Simulation summary

| Crystal | Space group | Case | Functional | Remark | Bulk modulus [GPa] |
|---|---|---|---|---|---|
| BaAuGa2 | Cmcm | - | DFT-PBEsol | - | 53 |
| ScTiPbN | P-3m1 | - | PET-MAD-S 1.6 (machine-learned potential) | - | 113 |
| Fe2NiSn | P4/mmm | - | HISS | - | 122 |
| Cu3Au-type HfPt3 | - | - | vdW-DF-cx | - | 253 |
| MoIr3Co2 | C2/m | - | MACE-MPA-0 (machine-learned potential) | - | 268 |
| CaBeAsH | P3m1 | cell parameters taken from CaBePH | hybrid DFT (HSE06) | - | 89 |
| Mg2CuAlTe4 | I-42m | - | DFT (r2SCAN) | - | 45 |
| PdCu4 | Immm | - | DFT-PBEsol | - | 175 |
| ScIn2AlN4 | P4/mmm | - | SevenNet-l3i5 (machine-learned potential) | - | 187 |
| VFe3 | Pm-3n | - | PET-OMat-S (machine-learned potential) | - | 193 |
| ZnAl2Te4 | P-42m | - | PET-OMAD-S (machine-learned potential) | - | 36 |
| SnGeS4 | P-42c | on the lattice of SnGeSe4 | DFT-PBEsol | - | 13 |
| BaAgCuAs2 | P4/nmm | - | DFT-PBEsol | - | 77 |
| Ag4Sn | C2/m | - | hybrid DFT (HSE06) | - | 83 |
| In3Ga4P3Sb4 | R3m | - | PET-MAD-S 1.6 (machine-learned potential) | - | 53 |
| Ba3SrW2O6F8 | P1 | - | PET-OMat-S (machine-learned potential) | - | 54 |
| ScVCr2O6 | R3 | - | MACE-MPA-0 (machine-learned potential) | not the ground state | 192 |
| Zr6RuSi2 | P-62m | - | SevenNet-l3i5 (machine-learned potential) | - | 119 |
| MgBeMn2Te4 | Cm | - | DFT-PBEsol | - | 42 |
| Lu3C2 | P-3m1 | cell parameters taken from Sc3C2 | DFT-PBEsol | - | 108 |
| TlCu2BiCl6 | R-3 | - | SevenNet-0 (machine-learned potential) | - | 20 |
| CaPbTe2 | P4/mmm | - | vdW-DF-cx | doubtful: the differences between the cells may be largely numerical noise or rounding | 48 |
| OsIn3 | P42/mnm | - | DFT (r2SCAN) | - | 105 |
| MgY2Ag | P4/mmm | - | PET-OMat-S (machine-learned potential) | - | 49 |
| La3GdIn4 | P4/mmm | - | PET-OMat-S (machine-learned potential) | - | 48 |
| Ta2VFe3 | R-3m | - | DFT (r2SCAN) | doubtful | 188 |
| Ni5TlP | P4/mmm | - | DFT-PBEsol | - | 189 |
| In3AlNSb3 | P3m1 | - | MACE-MPA-0 (machine-learned potential) | - | 47 |
| Ti4InSiC2 | P-6m2 | - | DFT-PBEsol | - | 156 |
| CrV2ZnN | P4/mmm | - | SevenNet-0 (machine-learned potential) | - | 257 |
| PtCoNi6 | Pmm2 | - | MACE-MPA-0 (machine-learned potential) | - | 213 |
| SrCoSb | P63/mmc | - | SevenNet-0 (machine-learned potential) | - | 50 |